Within GGA-PBE, a (100) film of PdPtS2 (about 9 Å thick ({101} on the underlying tetragonal axes), with O for the outermost S) is found to have a VBM depth below vacuum of 5.32 eV.